First-principles data

| compound | symmetry | theory | theoretical band gap [eV] |
|---|---|---|---|
| CaMgAl4 | F-43m | HSE06 | 0.0 |